First-principles data

Compound	Symmetry	Case	Method	Result
hexagonal SnNi	P6₃/mmc, No. 194	-	PBEsol	electronic density of states near the Fermi level (within about 0.2 eV) 0.514 states/eV per atom; average electron speed at the Fermi level 7.023 10⁵ m/s
tetragonal Al₄Ga₃MgCa₂	P4̄m2, No. 115	V_{Ca}⁰, 30-atom supercell	HSE06	electronic density of states near the Fermi level (within about 0.4 eV) 0.215 states/eV per atom
Fr4HfTe4	Fmm2	-	PBEsol	volume 51.0 Å^3/atom
Au2BrI	P42cm	sheet, 4 layers	r²SCAN+D3(BJ)	nearest-neighbor distance averaged over all atoms 2.522 Å; vertical height h between the lowest and highest atoms 24.15 Å; average spacing between neighboring layers 6.669 Å
Ga2Al2BAs5	R3m	-	HISS	calculated band-gap energy 1.12 eV
trigonal ZrHfC₂	P3̄m1, No. 164	-	PBEsol	electronic density of states near the Fermi level (within about 0.4 eV) 0.155 states/eV per atom
Cd5Se3Te2	I-4m2	(100) surface, 8.8 Å film	rMS-RPBEl	electron affinity χ 3.89 eV
τ-manganese aluminum	-	Fe_{Al}, 1-in-16 replacement	r²SCAN+rVV10	electronic density of states near the Fermi level (within about 0.4 eV) 0.533 states/eV per atom; spin polarization near the Fermi level -40.24 %; maximum site-projected spin moment 2.909 Bohr magnetons
Cu2CdSiS4	Pmn21	Ta substituting for Cu, 1 in 8	SevenNet-0 (machine-learned potential)	substitution energy 1.45 eV
orthorhombic Cd₃MgTe₄	Amm2, No. 38	Bi_{Cd} (site 1 of 2), Bi doping level: 16.7%	B1WC	calculated energy of the lowest unoccupied state relative to the highest occupied state 0.000 eV
Pd2Au8Al	C2/m	-	HSE06	electronic density of states near the Fermi level (within about 0.4 eV) 0.279 states/eV per atom
tetragonal GaPd₂Y₂ (100)	P4/mbm, No. 127	thickness t = 11.2 Å	HISS	electronic density of states near the Fermi level (within about 0.2 eV) 0.441 states/eV per atom